HSE predicts that the neutral point defect Sr_Ca (next to 2 Ba and 6 Sr) in Ba₂Sr₂Ca₃ [R3̄m] (28-atom host supercell, chemical potentials taken from the elemental phases) (remark: doubtful: it includes the strain energy of another functional's geometry) has a defect formation enthalpy ΔH_f of -0.02 eV.

OFR2 predicts that the neutral point defect As_In in InGa₂AlAs₄ [Pmm2] (32-atom host supercell, chemical potentials taken from the elemental phases) (remark: doubtful: it includes the strain energy of another functional's geometry) has a defect formation enthalpy ΔH_f of 1.89 eV.

OFR2 gives the neutral point defect V_Si in Mg₂IrSi₂ [P4/mbm] (40-atom host supercell, chemical potentials taken from the elemental phases) (remark: doubtful: it includes the strain energy of another functional's geometry) a defect formation enthalpy ΔH_f of 2.59 eV.

PET-OMat-S (machine-learned potential) predicts that the neutral point defect Ge_Si (next to 5 Si and 5 W) in W₃GeSi₅ [Fmm2] (27-atom host supercell, chemical potentials taken from the elemental phases) has a defect formation enthalpy ΔH_f of 0.72 eV.

HSE predicts that the neutral point defect Nᵢ in PdAu₃Cu₂In₃ [P6̄2m] (27-atom host supercell, chemical potentials taken from the elemental phases) (remark: doubtful: it includes the strain energy of another functional's geometry) has a defect formation enthalpy ΔH_f of 3.03 eV.

MACE-MPA-0+D3(BJ) (machine-learned potential) gives a neutral Bi vacancy in KBiS2 [P-3m1] (36-atom cell, from the pure elements) a defect formation enthalpy ΔH_f of 3.88 eV.

r²SCAN predicts that the neutral point defect V_Mg in Mg₂PdZn₅ [I4/mmm] (32-atom host supercell, chemical potentials taken from the elemental phases) has a defect formation enthalpy ΔH_f of 0.92 eV.

TPSS predicts that the neutral point defect V_Pd (12-fold site) in Pd₃Ge [I4/mcm] (Ge-rich limit, 32-atom supercell) (remark: doubtful: it includes the strain energy of another functional's geometry) has a defect formation enthalpy ΔH_f of 1.07 eV.

r²SCAN+rVV10 predicts that neutral vanadium on the Fe site in ferric vanadate-IV (24-atom host supercell, chemical potentials taken from the elemental phases) (remark: not the ground state; doubtful: it includes the strain energy of another functional's geometry) has a defect formation enthalpy ΔH_f of -2.75 eV.

r²SCAN predicts that a neutral Au vacancy in Ba2CaAu [P4/mmm] (32-atom cell, from the pure elements) has a defect formation enthalpy ΔH_f of 1.68 eV.

PET-OMAD-S (machine-learned potential) gives the neutral point defect V_Ge (site 4 of 4) in SnGe₄Se₄Te [Cm] (30-atom host supercell, chemical potentials taken from the elemental phases) a defect formation enthalpy ΔH_f of 0.15 eV.

GGA-PBEsol gives the neutral point defect V_Sb (site 3 of 3) in AgSn₂Sb₃ [Cc] (36-atom host supercell, chemical potentials taken from the elemental phases) a defect formation enthalpy ΔH_f of 0.81 eV.

r²SCAN+rVV10 predicts that the neutral point defect Ca_Sb in Ca₂MnSbO₆ [C2/m] (40-atom host supercell, chemical potentials taken from the elemental phases) (remark: not the ground state) has a defect formation enthalpy ΔH_f of -1.41 eV.

r²SCAN predicts that the neutral point defect Oᵢ in K₃TiTa₂O₉ [P3̄m1] (30-atom host supercell, chemical potentials taken from the elemental phases) has a defect formation enthalpy ΔH_f of 1.28 eV.

SevenNet-l3i5 (machine-learned potential) gives the neutral point defect Cᵢ in ScVFe₄ [F4̄3m] (24-atom host supercell, chemical potentials taken from the elemental phases) a defect formation enthalpy ΔH_f of 0.18 eV.

rVV10 gives the neutral point defect Liᵢ in Sn₃Br₂I₄ [P3̄m1] (36-atom host supercell, chemical potentials taken from the elemental phases) a defect formation enthalpy ΔH_f of -0.57 eV.

r²SCAN gives the neutral point defect V_Ni in HfZrNi₄ [F4̄3m] (24-atom host supercell, chemical potentials taken from the elemental phases) a defect formation enthalpy ΔH_f of 2.63 eV.

LDA predicts that the neutral point defect Cᵢ in Ti₄SnTe₈ [R3̄m] (26-atom host supercell, chemical potentials taken from the elemental phases) (remark: doubtful: it includes the strain energy of another functional's geometry) has a defect formation enthalpy ΔH_f of 1.39 eV.

vdW-DF2 gives the neutral point defect V_In (site 2 of 2) in Sc₃In₂Al₃N₈ [P2/m] (32-atom host supercell, chemical potentials taken from the elemental phases) (remark: doubtful: it includes the strain energy of another functional's geometry) a defect formation enthalpy ΔH_f of 2.21 eV.

HSE gives the neutral point defect Agᵢ in Ag₂HgSiSe₂Te₂ [C2] (32-atom host supercell, chemical potentials taken from the elemental phases) (remark: doubtful: it includes the strain energy of another functional's geometry) a defect formation enthalpy ΔH_f of 1.19 eV.

r²SCAN+D3(BJ)-ATM gives the neutral point defect V_Zn in Ag₂ZnAsS₄ [I4̄] (32-atom host supercell, chemical potentials taken from the elemental phases) a defect formation enthalpy ΔH_f of 1.07 eV.

GGA-PBEsol predicts that the neutral point defect V_Ta in Hf₂TaGe₂ [P4/mbm] (30-atom host supercell, chemical potentials taken from the elemental phases) has a defect formation enthalpy ΔH_f of 2.69 eV.

TM predicts that the neutral point defect V_Au in AuAgCu₂ [P4/mmm] (32-atom host supercell, chemical potentials taken from the elemental phases) (remark: doubtful: it includes the strain energy of another functional's geometry) has a defect formation enthalpy ΔH_f of 1.99 eV.

HSE gives the neutral point defect Y_Al in Y₃IrPd₂Al₃ [P31m] (27-atom host supercell, chemical potentials taken from the elemental phases) (remark: doubtful: it includes the strain energy of another functional's geometry) a defect formation enthalpy ΔH_f of 1.28 eV.